Simulation summary

wolframite-type indium vanadate
functional: LAK
theoretical LAK direct–fundamental gap difference: 0.00 eV

trigonal KLiGa₂Sb₂ in P3m1, No. 156
functional: LAK
theoretical LAK direct–fundamental gap difference: 0.18 eV